Simulation summary

Calculations on Mo2Ni6Cu [P4_2/mnm] with r2SCAN yield a heat of formation of 0.00 eV/atom.
With HSE06, we obtain for Li4Ge3SiO10 [P1] a theoretical minimum direct energy gap of 5.79 eV and a theoretical band-gap energy (incl. SOC) of 5.79 eV.
Calculations on LaRh3 [P6_3/mmc] with r2SCAN yield a colour parameter L* of 84, a redness (a*) of 1, a b* of 6 and a CIELAB chroma C* of 6.
With r2SCAN, we obtain for Mn2NiZn [P4mm] a magnetic moment per atom of 0.00 μ_B/atom.